Calculated properties

At the PBE level, In4Si3O12 (I-43d, cubic) shows an energy of formation of -1.98 eV/atom. According to PBEsol, In3GaSb4 (Pmm2) has an energy of formation of -0.08 eV/atom. According to PBEsol, Sn3SeTe2 (C2/m) has an energy of formation of -0.35 eV/atom. At the AM05 level, HgSbSe2 (P3m1, trigonal) shows an energy of formation of 0.02 eV/atom. At the PBE+U level, Gd2Fe17B3 (R-3m, rhombohedral) shows an energy of formation of -0.07 eV/atom. At the r2SCAN level, HfZr2GeO8 (Pmm2) (remark: doubtful: it includes the strain energy of another functional's geometry) shows an energy of formation of -3.08 eV/atom. According to r2SCAN, YScInN3 (Imm2, orthorhombic) (remark: doubtful: it includes the strain energy of another functional's geometry) has an energy of formation of -1.35 eV/atom. According to PBE, Fe2IrNi5 (I4/mmm, tetragonal) has an energy of formation of -0.08 eV/atom.